Computed values

According to DFT (r2SCAN), Ti2Mn2CuAl (C2/m) has a formation enthalpy of -0.24 eV per atom.

At the r2SCAN+rVV10 level, Cs3PaS4 (Pnma, #62) shows a magnetic moment of 0.00 μ_B/atom.

According to DFT (PBE), Cs3BO3 (cesium orthoborate) (P-1, #2) (NSP calculation) has a calculated energy band gap of 1.73 eV.

According to DFT (r2SCAN), HfRe (Pm-3m, #221) has a volume of 17.4 Å^3/atom.

At the DFT (PBE) level, LaRh4B4 (P4_2/n, #86) shows a formation enthalpy of -0.59 eV per atom.

At the DFT (r2SCAN) level, NaRuB2O6 (P2_1, #4) shows a calculated minimum direct energy gap of 1.06 eV.

At the DFT (r2SCAN) level, AgNbSe2 (P63/mmc) shows a ρ_calc of 7.45 g/cm^3, an energy relative to the most stable decomposition products of 117 meV per atom and a cohesive energy of 4.23 eV per atom.

At the DFT (r2SCAN) level, NaTcAs (P4/nmm, #129) shows a ρ_calc of 5.66 g/cm^3, an energy relative to the most stable decomposition products of 25 meV per atom, a cohesive energy of 3.77 eV per atom and an electronic DOS g(E_F) of 0.36 per eV per atom.

At the DFT (r2SCAN) level, OsSn4As4 (P1, #1) shows a magnetic moment of 0.00 μ_B/atom.

At the hybrid DFT (HSE06) level, ScAlTe3 (R3m, #160) shows a calculated minimum direct energy gap of 1.54 eV.

According to r2SCAN+rVV10, BiThTe (P4/nmm, #129) has a ρ_calc of 10.13 g/cm^3, an energy relative to the most stable decomposition products of -33 meV per atom, a cohesive energy of 4.92 eV per atom and an electronic DOS g(E_F) of 0.48 per eV per atom.

At the hybrid DFT (HSE06) level, CrNbF6 (P-1) shows a calculated minimum direct energy gap of 1.81 eV.